DFT results

r2SCAN predicts that the (10-17) surface of LiTbSe2 [R-3m] (ending in half a plane of Li over Se) (remark: 4f levels left out) has a calculated forbidden gap width at the crystal surface of 1.91 eV.